Simulation summary

Cu7O8 (space group No. 10) / r²SCAN (remark: the magnetic order is undecided) / magnetic moment 0.17 μB per atom
cadmium metavanadate (space group No. 8) / r2SCAN+rVV10 / magnetic moment 0.00 μB per atom